Formula & Space group & System & Method & Ionization energy [eV] \\
\hline
Ga₂Ti₂O₇ (gallium titanium oxide) & P2₁/c, no. 14 & (001)-oriented surface & r²SCAN & 7.98 \\
Ba4As2Te & Pnma & (001) surface & r²SCAN+rVV10 & 2.19 \\
BiAl₃Te₆ (bismuth aluminum telluride) & P-31c, no. 163 & (30-31)-oriented surface & r²SCAN & 5.76 \\
MgZnO₂ (magnesium zinc oxide) & P4/mmm, no. 123 & (110)-oriented surface & r²SCAN & 4.62 \\
AgAu₆Sc₇O₁₄ (silver gold scandium oxide) & P-1, no. 2 & (-3122)-oriented surface & r²SCAN & 5.13 \\
InBa₂As₂F & P4₂/mcm, no. 132 & (100)-oriented surface & r²SCAN+rVV10 & 3.94 \\
CaMg4Bi2Te2 & P-3m1 & (0001) surface & r²SCAN+rVV10 & 4.93 \\
Zn₄O₇B₂ & F4₁32, no. 210 & (211)-oriented surface & r²SCAN & 6.46 \\